Formula & System & Functional & Remark & Minimum bond distance r$_{min}$(In–C) [Å] & Maximum In–C bond length [Å] & Minimum In–Cu bond distance to the substrate [Å] & In-Cu bond length to surface (max) [Å] & Vertical offset Δz from the highest non-H atom of the pre-adsorption surface [Å] \\
\hline
Cu(111) (clean surface) & In atom (in C2H6In; bonded to 2 C, and to 3 Cu of the surface) of the adsorbed product of the step InMe3 → InMe2* + Me*, coverage 1.14 per nm² & r²SCAN+rVV10 & the product may have lower forms & 2.18 & 2.19 & 2.65 & 2.84 & 2.3 \\